PET-OMat-S (machine-learned potential) predicts that a nanosheet of BiSbSe$_2$Te has an average two-dimensional elastic modulus E$_{2D}$ of 45.86 N/m.

r2SCAN meta-GGA predicts that Cd$_4$SSe$_3$ (Pmm2) has a calculated min. direct gap of 0.982 eV.

DFT (PBE) predicts that Na$_5$MnO$_5$ (C2/c) (spin-polarized, FM) has a magnetization M of 0.18 Bohr magnetons per atom.

AM05 predicts that HfNb2N3 (P-3m1) has a cell volume per atom of 10.7 A^3/atom.

r2SCAN meta-GGA predicts that Al$_3$GaH$_{12}$ (R$\bar{3}$m) has a Hill shear modulus of 33.98 GPa, a Young's modulus E in the Hill approximation of 78.19 GPa, an elastic stiffness constant C$_{11}$ of 85.03 GPa, an elastic stiffness constant C$_{12}$ of 14.80 GPa and an elastic stiffness constant C$_{13}$ of 10.68 GPa.

MACE-MPA-0 (machine-learned potential) predicts that the calcium hafnium niobium oxide Ca2HfNbO6 (P4/mmm) has a cell volume per atom of 13.5 A^3/atom.

rev-vdW-DF2 gives Sn5O6 (P21/c) (+3.6% uniaxial strain along [001]) a CBM effective mass of 0.66 mₑ.

r2SCAN meta-GGA predicts that MgLa$_2$TiO$_6$ (P4/mmm) has a hole effective mass m$_h$* harmonically averaged over directions of 1.004 mₑ.

r2SCAN meta-GGA predicts that Ti$_4$C$_3$N (Pm$\bar{3}$m) has a formation energy of -1.31 eV per atom.

r2SCAN meta-GGA gives TiSiTe2 (Pmm2) (remark: doubtful) a mean Fermi velocity ⟨v$_F$⟩ of 2.288 10⁵ m/s.

r2SCAN meta-GGA gives InBP$_2$ (P$\bar{4}$m2) a Hill shear modulus of 61.23 GPa, a Young's modulus E in the Hill approximation of 152.7 GPa, an elastic stiffness constant C$_{11}$ of 185.2 GPa, an elastic stiffness constant C$_{12}$ of 33.47 GPa and an elastic stiffness constant C$_{13}$ of 66.76 GPa.

DFT (PBE) predicts that WMoIrPt (Pmm2) (under uniaxial strain of +2% in the [001] direction) has a cell volume per atom of 15.4 A^3/atom.

When unstrained LiTaO3 (R3c) is measured, the band gap is 4.7 eV. HSE06@PBE predicts that ferroelectric LiTaO$_3$ (-4.5% (0001) biaxial strain) has a calculated electronic band gap of 5.73 eV.

Experimentally, W2N (Fm-3m) has a formation enthalpy of -17 kcal/mol (298 K). SCAN gives W$_2$N (I4$_1$/amd) (remark: doubtful: it includes the strain energy of another functional's geometry) a formation energy of -0.06 eV per atom.

r2SCAN meta-GGA predicts that LiMnF$_3$ (R$\bar{3}$) has a highest spin moment of any atom of 4.596 μ_B.

DFT (PBE) predicts that Al3N2P (P3m1) has a cell volume per atom of 13.5 A^3/atom.